DFT results

Q: What does HSEsol give for the SrCa2Ga2(100) surface in I4/mmm (d_slab = 12.1 Å)?
A: The electronic density of states near the Fermi level (within about 0.2 eV) is 0.628 states/eV per atom.

Q: What does HISS give for the Hf4ZrCo5(101) surface in P4/mmm (d_slab = 9.2 Å)?
A: The electronic density of states near the Fermi level (within about 0.2 eV) is 0.298 states/eV per atom, the electron spin polarization in an energy window around EF is 45.28 % and the maximum site-projected spin moment is 1.773 μ_B.

Task: estimate the HSE result for the (100) surface of TiCoSn in Pnma (12.4 Å film).
Answer: electronic density of states near the Fermi level (within about 0.2 eV) 0.298 states/eV per atom

Q: What does r²SCAN give for the ZrRh3Ge2(10-10) surface in P6_3/mmc (d_slab = 3.7 Å)?
A: The electronic density of states near the Fermi level (within about 0.2 eV) is 0.706 states/eV per atom.